Computed values

We ran CCSD(T)//ωB97X-D3(BJ) on the gas-phase dissociative electron attachment e⁻ + C2H3 → C2H2 + H⁻ (parent molecule: vinyl radical) (remark: not checked against measurements) and found that its thermodynamic threshold energy at 0 K is 0.77 eV.